OH-terminated m-HfO₂(1̄11) (terminal OH: 2.3 nm⁻², bridging OH: 2.3 nm⁻²), C atom (bonded to 2 H and 2 C; one of 2 alike) of intact adsorbed tricarbonyl(1,3-cyclohexadiene)ruthenium, adsorbed at an areal density of 0.76/nm²; PBEsol ΔSCF on r2SCAN+rVV10 geometries (remark: not checked against measurements); core-level C 1s binding-energy shift (relative to C bonded to 2 H and 2 C in gaseous Ru(chd)(CO)3) -0.18 eV
dried amorphous SiO₂ substrate with exposed, strained silicon sites and 1.4 × 10¹⁴ free OH groups per cm², C atom (bonded to H, O and C) of intact adsorbed MeCHO, adsorbed at an areal density of 0.69/nm²; HSE06 ΔSCF on r2SCAN+rVV10 geometries (remark: not checked against measurements; one small patch, and a learned potential made the glass; the surface is metastable, as it has a lower form; at best metastable, as a reacted form is lower; less sure, as electrons probably drifted into a level that the hole pulls down); core-level C 1s binding-energy shift (relative to C bonded to H, O and C in gaseous MeCHO) 1.13 eV